Calculated properties

a C vacancy with added 2 H near the interface of nitrided SiO2 on the polar faces of 4H-SiC, 3.8 Å into the 4H-SiC from interface 1, the Si face, (0001), of 4H-SiC against nitrided SiO2 by r2SCAN meta-GGA (remark: one site in one model; not checked against measurements) → binding energy (positive if bound) relative to 2 separate atoms of interstitial H 4.9 Å into the 4H-SiC (Fermi level at the VBM of 4H-SiC) 2.32 eV, binding energy (positive if bound) relative to 2 separate atoms of interstitial H 4.9 Å into the 4H-SiC (Fermi level at mid-gap of 4H-SiC) 4.92 eV, binding energy (positive if bound) relative to 2 separate atoms of interstitial H 4.9 Å into the 4H-SiC (Fermi level at the CBM of 4H-SiC) 1.78 eV